{"formula": "hafnium lutetium silicon oxynitride glass (Lu/(Hf+Lu+Si) = 0.39, Si/(Hf+Lu+Si) = 0.11, N/(N+O) = 0.13)", "xc": "r2SCAN+rVV10", "remark": "a learned potential made the glass", "harmonic heat capacity (100 K) [J/(g K)]": 0.121, "harmonic heat capacity (150 K) [J/(g K)]": 0.174, "harmonic heat capacity (200 K) [J/(g K)]": 0.216, "harmonic heat capacity (250 K) [J/(g K)]": 0.248, "harmonic heat capacity (300 K) [J/(g K)]": 0.271, "harmonic heat capacity (400 K) [J/(g K)]": 0.302}
{"formula": "Al0.57Zn0.37Si0.06O1.35 glass", "xc": "r2SCAN+rVV10", "remark": "a learned potential made the glass", "harmonic heat capacity (100 K) [J/(g K)]": 0.238, "harmonic heat capacity (150 K) [J/(g K)]": 0.371, "harmonic heat capacity (200 K) [J/(g K)]": 0.483, "harmonic heat capacity (250 K) [J/(g K)]": 0.572, "harmonic heat capacity (300 K) [J/(g K)]": 0.642, "harmonic heat capacity (400 K) [J/(g K)]": 0.737}